Task: estimate the PBE result for Pb7S4Se3 in R-3m.
Answer: bulk modulus B 50 GPa

Experiment gives NiCl2 (R-3m) a formation enthalpy of -305 kJ/mol (trigonal, 298 K).
Q: What does vdW-DF-cx give for CdCl2-type NiCl2 in #166?
A: The formation enthalpy is -0.84 eV/atom.

Q: What does PBEsol give for Na2LiH6 in #189?
A: The near-Fermi-level density of states (DOS, window half-width ≈ 0.2 eV) is 0.256 states/eV per atom.

Task: estimate the SevenNet-0 (machine-learned potential) result for Al4PAs3 in #8.
Answer: volume per atom 22.8 A^3/atom

Task: estimate the PBE result for ZrTi2N3 in #164 (using the Hf2ZrN3 cell parameters).
Answer: average nearest-neighbor distance 2.275 Å and average distance from the Ti site to its 6 nearest neighbors 2.261 Å

Task: estimate the revPBE result for Au6GaAlF12 in R-3m (remark: doubtful: it includes the strain energy of another functional's geometry).
Answer: formation enthalpy -1.22 eV/atom

In experiments on Si0.5Ge0.5 (alloy, amorphous), the optical gap is 1.43 eV (film, hydrogenated a-Si,Ge:H, about 50 at.% Ge, magnetron sputtered, Tauc plot).
Task: estimate the PBE result for SiGe in #164.
Answer: theoretical band gap 0.47 eV

Q: What does PBE give for BiZnLiS4 in #82 (P = 0.5 GPa) (remark: doubtful)?
A: The electron effective mass m* is 0.30 m_e.